Computed values

formula & symmetry & case & method & remark & result \\
\hline
IrSbTe & P2$_{1}$3 & - & a photovoltaic cell's simulation (drift-diffusion, with HSE06's gap and AMSET on r2SCAN's bands) & - & power conversion efficiency under lamp illumination 9.4 %; FF under lamp light 63 %; short-circuit current per unit incident power under lamp illumination 423 mA/W; open-circuit voltage under lamp illumination 0.35 V \\
ScGeSe3 & R-3 & light: lamp, lifetime: 1, gap: HSE06, bands: semilocal, electron mobility: 0.12 & a photovoltaic cell's simulation (drift-diffusion from r2SCAN and HSE06, with an input set by hand) & with an input set by hand & power conversion efficiency under lamp illumination 10.4 %; open-circuit voltage under lamp illumination 0.77 V; short-circuit current per unit incident power under lamp illumination 190 mA/W; FF under lamp light 71 % \\